Simulation summary

* RbYTl2I6 [R3]: r2SCAN hole eff. mass (directional harmonic avg.) 1.090 m0, Voigt–Reuss–Hill shear modulus 2.71 GPa, VRH-averaged elastic modulus E 7.55 GPa, C11 16.91 GPa, C12 13.09 GPa, C13 9.80 GPa